Simulation summary

Ag<sub>3</sub>Hg<sub>2</sub>In<sub>3</sub>Te<sub>8</sub> in #81 by rMS-RPBEl (remark: doubtful: it includes the strain energy of another functional's geometry) → formation energy per atom -0.3 eV/atom
In2HfCl2Br4 in C2/m, (001) surface, 6.0 Å film by HSE06 → calculated direct gap E<sub>g</sub>,dir 4.045 eV